Crystal, Symmetry, System, Theory, Remark, Result
Ag3 Te2, P4mm, -, HSEsol+SOC, -, DOS near EF (about ±0.2 eV) 0.295 states/eV per atom
In1 La1 N1, P4/nmm, -, r2SCAN+rVV10, doubtful, DOS near EF (about ±0.2 eV) 0.750 states/eV per atom
MoN2, P63/mmc, -1.2% uniaxial strain along [11-20], DFT (r2SCAN), -, length of lattice vector a 2.915 Å; cell length c 7.738 Å; mass per unit volume 7.289 g/cm3; average distance from each atom to its closest neighbor 1.614 Å; minimum first-shell coordination distance d_min of N 1.380 Å; longest N–X distance (X = first-shell neighbor) 1.380 Å
MgHg3TeSe3, Cm, -, DFT (r2SCAN), doubtful: the gap is so narrow that the bands may be inverted, electron effective mass m* 0.04 m_0
Br4 Cl1 I1 In2, P1, -, MACE-MPA-0+D3(BJ) (machine-learned potential), -, E_f -1.13 eV/atom
Sc2S2Se, Immm, -, hybrid DFT (HSE06), -, theoretical min. direct gap 2.603 eV
Ba1 N1 Nb1 O2, P4mm, -, DFT (r2SCAN), -, E_f -2.52 eV/atom
Ag5Sn, P-62m, +2% biaxial strain in the (0001) plane, DFT (r2SCAN), without LO-TO splitting, top zone-centre optical mode 155 cm^-1
Bi1 Ge1 Lu1, Cmcm, lattice fixed to that of YGeBi, HSEsol, -, DOS near EF (about ±0.2 eV) 0.326 states/eV per atom
Ti6Al2O, Fm-3m, -, DFT-LDA, -, isotropic shear modulus μ (Hill approximation) 64.85 GPa; Hill-averaged Young's modulus 170.5 GPa; elastic constant C11 193.6 GPa; elastic constant C12 133.4 GPa; elastic constant C44 107.7 GPa; ν (Hill average) 0.315
La2 Mg1, C2/c, -, DFT-LDA, -, DOS near EF (about ±0.2 eV) 1.213 states/eV per atom
CdAu2Sn, Fm-3m, -, HISS+SOC, -, theoretical bandgap 0.00 eV